Within HSE06, a (0 0 1) slab of In3Se2S2 [C2/m, monoclinic] (13.3 Å film) (remark: doubtful: it includes the strain energy of another functional's geometry) is found to have a surface energy of 0.2 J/m².